First-principles data

a collision-limit estimate on r²SCAN-D4//PBE0-D3(BJ) run on gas-phase reaction Ta(NMe2)2 → Ta(NMe2) + NMe2 (remark: not checked against measurements) finished: log10 k_∞ (s⁻¹), upper bound, 200 °C = -22.4, log10 k_∞ (s⁻¹), upper bound, 300 °C = -15.1, log10 k_∞ (s⁻¹), upper bound, 400 °C = -9.9
ωB97M-V//ωB97X-D3(BJ) run on gas-phase dissociative ionization e⁻ + AlMe2(iPr) → AlMe(iPr)⁺ + CH3 + 2 e⁻ (remark: not checked against measurements) finished: minimum energy thermochemically required for the reaction at 0 K = 9.52 eV
ωB97M-V//ωB97X-D3(BJ) run on gas-phase ion-pair formation e⁻ + Zr(MeCp)(OMe) → Zr(MeCp)⁺ + OCH3⁻ + e⁻ (remark: not checked against measurements) finished: minimum energy thermochemically required for the reaction at 0 K = 8.96 eV
r²SCAN on r²SCAN+rVV10 geometries run on bare Rh(111) slab, surface Rh atom (bonded to H and 9 Rh; level with the adsorbate-free surface's top heavy atom; one of 3 alike) beside the adsorbed product of the step N2H4 → NHNH2* + H* (N2H4 dissociates at a bond to H), at a coverage of 1.01/nm² (remark: the product may have lower forms) finished: Rh Bader charge (ground state) = -0.01 e, Bader charge on core-ionised Rh, counting the hole's positive charge = -0.13 e
r²SCAN ΔSCF on r²SCAN+rVV10 geometries run on TiN(111), with a full layer of O in the places of the next N, and H on one O in three, C atom (bonded to 2 H, C and Ga; one of 3 alike) of intact adsorbed GaEt3, coverage 1.08 per nm² (remark: its lab check passed, but had no case like this; an idealized termination; the hole is probably overscreened in this small cell) finished: C 1s XPS peak position on a Fermi-referenced binding-energy scale calibrated with one measured line = 284.08 eV
HSE06 run on a-HfO2/a-InGa3Zn2O8 interface with a nearby oxygen vacancy, distance to interface 1 = 2.0 Å, in a-HfO2, nearest neighbors 3 × Hf, 1 × Zn (remark: one site in one model; one charge is only metastable; includes a wider rearrangement of the stack; a charge may be bound only by the small cell; a lower structure may be missing; this method missed its lab check) finished: (+2/+1) charge transition level above the a-InGa3Zn2O8 VBM = 5.24 eV, E_C − E_t (+2/+1, a-InGa3Zn2O8) = -2.38 eV, (+2/+1) charge transition level above the a-HfO2 VBM = 4.70 eV, E_C − E_t (+2/+1, a-HfO2) = 0.86 eV
HSE06 run on ordered Hf0.5Zr0.5O2 [#4], As on the Zr site, ordered alloy, elemental reference states for all atomic chemical potentials (remark: a hybrid suits this metal reservoir poorly; not checked against measurements) finished: formation energy for E_F in the middle of the band gap = 8.16 eV, defect charge state q (E_F at midgap) = -1 e, defect formation energy of the +1 charge state for E_F at the valence band edge = 5.95 eV, defect formation energy of the -1 charge state for E_F at the valence band edge = 11.03 eV
r2SCAN run on wurtzite GaN [#186], Zn–B complex (Zn_Ga–B_Ga), charge -1, C1 symmetry, local vibrational mode: the highest of 8 finished: proportion of the vibrational mode's kinetic energy localised on the boron of the defect = 0.49, fractional contribution to the kinetic energy of the mode from one nitrogen atom located 1.60 Å from the defect boron = 0.14, fractional contribution to the kinetic energy of the mode from one nitrogen atom located 1.70 Å from the defect boron = 0.07, fractional contribution to the kinetic energy of the mode from one nitrogen atom located 1.67 Å from the defect boron = 0.07, fractional contribution to the kinetic energy of the mode from one nitrogen atom located 1.68 Å from the defect boron = 0.06, vibration angle of the defect's B atom with respect to the c-axis = 70 degrees
rev-vdW-DF2 run on vacancy of As beside a vacancy of As in free-standing monolayer arsenene (buckled honeycomb) (remark: a lower state was found; such values missed their lab check) finished: (0/1+) defect level above the top of the valence band = -1.20 eV, (0/1+) defect level below the bottom of the conduction band = 2.76 eV, absolute (+1/0) transition level (vacuum level = 0) = -6.69 eV, (1−/0) defect level above the top of the valence band = 1.51 eV, (1−/0) defect level below the bottom of the conduction band = 0.05 eV, absolute (0/-1) transition level (vacuum level = 0) = -3.98 eV
HSE06 ΔSCF run on monoclinic-phase (001) HfO2 on top of a-SiO2, O atom (bonded to 1 H at 0.97 Å and 2 Hf at 2.06 to 2.17 Å; bonded to the added H; 0.5 Å into the monoclinic HfO2 from the interface) at an O vacancy with added 2 H (charge +4; 0.9 Å into the amorphous SiO2 from the interface) in a stack (remark: atoms' shifts narrowly missed their lab check; one small model of the interface; includes a wider rearrangement of the stack; atoms move off their sites; the passivant doesn't stay bonded at the defect; the defect has rebonded away from its first site) finished: defect-induced shift in the O 1s binding energy of the same atom = 1.99 eV
r²SCAN+rVV10 run on a free-standing (010) film of 6 cation layers cut from antipolar orthorhombic (Pbca) ZrO2, indexed on a 10.1 × 5.3 × 5.1 Å cell, with 2 H2O taken up on each face per 51 Å² cell (remark: not checked against measurements) finished: eff. coordination no., cation layer 1 from the surface, avg. of both faces = 6.2, eff. coordination no., cation layer 2 from the surface, avg. of both faces = 6.8, eff. coordination no., cation layer 3 from the surface, avg. of both faces = 6.8
PBE0-D3(BJ) run on gaseous Ta(NEt)(OMe)3 finished: electric dipole moment = 1.09 D, HOMO level = -6.84 eV, calculated E_LUMO − E_HOMO = 6.53 eV, ZPE = 514.8 kJ/mol, standard molar entropy S°_m(298 K) = 539 J/(mol K), harmonic IR peak position of the most intense band = 1168 1/cm
HSE06-D3(BJ)//r²SCAN+rVV10 run on Si(111), with one H on each top Si atom, etch step (*Si)Si(OH)3 + HCl(g) → *SiH + SiCl(OH)3(g) (HCl breaking the last Si-Si back bond), 1.15 nm² cell (remark: r2SCAN+rVV10 missed its lab check on barriers) finished: activation barrier relative to the adsorbed reactants = 1.38 eV, transition-state energy relative to the separated reactants = 0.99 eV, ΔE‡_rev (adsorbed products → TS) = 1.93 eV
rev-vdW-DF2 run on MoCl2/t-MoSi2(112) (Si-terminated) finished: nearest surface Si distance from adsorbate Mo = 2.48 Å, nearest-neighbor distance from adsorbate Mo to surface Mo = 3.21 Å, nearest surface Si distance from adsorbate Cl = 2.27 Å, intramolecular Mo–Cl bond length of the adsorbed species = 2.58 Å
HSE06 run on zinc-blende Ge0.5Si0.5, Re on the Si site (remark: spin-orbit coupling matters here, and is left out; less sure for a partly filled d or f shell; a charge may not be stable) finished: (0/1+) defect level above the top of the valence band = 0.06 eV, (0/1+) defect level below the bottom of the conduction band = 1.03 eV
r2SCAN run on Al vacancy on Al/Nb-terminated D022 Al3Nb(112), bulk-truncated surface (remark: not checked against measurements; its lowest form is Nb vacancy plus Nb on Al's site; uses lower magnetic states in which it wasn't relaxed) finished: Vineyard frequency prefactor, [11-1] crossing hop = 8.4 THz, imaginary frequency at the top of the migration barrier across [11-1], given as a positive number = 3.7 THz